Computed values

At the BEEF-vdW level, a neutral Zn-site vacancy (V(Zn)) (site 2 of 3) in Pt1 Zn3 [C2/m] (supercell size: 32 atoms, chemical potential limit: Pt-rich) (remark: doubtful: it includes the strain energy of another functional's geometry) shows a formation energy of -0.02 eV.
According to DFT-LDA, a neutral Cu interstitial defect (Cu(i)) in Cd3 Te4 Zn1 [Pmc21] (32-atom cell, μ_i = μ_i(pure element)) (remark: doubtful: it includes the strain energy of another functional's geometry) has a formation energy of 1.70 eV.